PBE0-D3(BJ)//ωB97X-D3(BJ) run on B2Cl4 → BCl2 + BCl2 (gas phase), parent molecule: diboron tetrachloride (remark: not checked against measurements) finished: bond dissociation energy at 0 K = 4.17 eV